First-principles data

## bare α-quartz SiO2(0001) reconstructed with surface Si-O-Si bridges, gain peak (mostly the rock of CH3 bonded to N) in the infrared difference spectrum (after less before, reacting groups only, field normal to the surface, 20 cm-1 line width) of the step SiMe3(NMe2) → SiMe3* + NMe2*, 1.4 nm² surface cell
r²SCAN+rVV10 results
remark: such values missed their lab check in r2SCAN+rVV10; the product may have lower forms
harmonic frequency: 1307 cm^-1

## hydroxyl-terminated monoclinic HfO2(-111) with 2.3 terminal and 2.3 bridged OH per nm², band of the O-H stretch of hydrogen-bonded OH bonded to two Hf (the higher in wavenumber of 2 such; one mode per cell) at the reacting site after the step O-H* + SiCl4 → O-SiCl3* + HCl, 1.3 nm² surface cell
rev-vdW-DF2 results
remark: such values missed their lab check in r2SCAN+rVV10; the product may have lower forms
harmonic frequency: 3257 cm^-1

## otherwise H-passivated (111) surface of Si, band of the antisymmetric Si-H stretch of SiH3 bonded to Si (4 modes per cell) at the reacting site after the step Si2H6(g) → SiH3* + SiH3* (at two neighbouring top atoms (bare Si and bare Si)), 1.2 nm² surface cell
r²SCAN+rVV10 results
remark: the product may have lower forms
intensity-weighted centroid of the harmonic frequencies: 2212 cm^-1
Morse-estimated fundamental ν_01: 2135 cm^-1
harmonic band position after H → D exchange: 1598 cm^-1

## Mo(110) with no preadsorbed species, band of the C-H stretch of CH3 bonded to two Mo and Pt (the 3rd highest in wavenumber of 3 such; one mode per cell) at the reacting site after the step Pt(MeCp)Me3 → Pt(MeCp)Me2* + Me*, 1.1 nm² surface cell
DFT (PBEsol) results
remark: such values missed their lab check in r2SCAN+rVV10; other bonds also changed, which the equation doesn't show; the product may have lower forms
harmonic frequency: 1925 cm^-1

## InP (indium phosphide), defect pair of In-site Be and In-site Si, charge 0, Cs symmetry, local vibrational mode: the 6th highest of 12 found about its light atoms
r2SCAN meta-GGA results
remark: further local modes may be missing; the cell may be too small
harmonic vibrational frequency: 363 cm^-1
wavenumber ν̃ in the harmonic approximation (Si-30 replacing Si-28 on the defect's Si site): 362 cm^-1

## hydroxylated alpha-Al2O3 (0001) carrying 15.3 × 10¹⁴ bridging OH/cm², band of the O-H stretch of OH bonded to two Al (the lower in wavenumber of 2 such; one mode per cell) at the reacting site before the step O-H* + SiPh(OMe)3 → O-SiPh(OMe)2* + MeOH, 1.4 nm² surface cell
r²SCAN+rVV10 results
remark: such values missed their lab check in r2SCAN+rVV10
harmonic frequency: 3806 cm^-1
Morse-estimated fundamental ν_01: 3619 cm^-1
harmonic band position after H → D exchange: 2769 cm^-1

## Ru(0001) with no preadsorbed species, band of the symmetric C-H stretch of CH3 bonded to three Ru (one mode per cell) at the reacting site after the step OMe* → O* + CH3* (earlier: OMe is adsorbed alone), 1.0 nm² surface cell
DFT (PBEsol) results
remark: such values missed their lab check in r2SCAN+rVV10; the product may have lower forms
harmonic frequency: 2657 cm^-1

## β-Si3N4(0001) covered with NH2 (6.0 nm⁻²) and NH (6.0 nm⁻²), band of the antisymmetric Hf-N stretch of NH2 bonded to Hf (mixed with the motion of the slab's own bonds; the higher in wavenumber of 2 such; one mode per cell) at the reacting site after the step N-H* + N-Hf(NH2)3* → (N)2Hf(NH2)2* + NH3 (earlier: HfCl4 binds at N-H and loses Cl as HCl, then NH3 replaces the grafted group's Cl with NH2, releasing HCl (three times)), 1.5 nm² surface cell
rev-vdW-DF2 results
remark: such values missed their lab check in r2SCAN+rVV10; the product may have lower forms; less sure, as it couples to atoms that were held
harmonic frequency: 543 cm^-1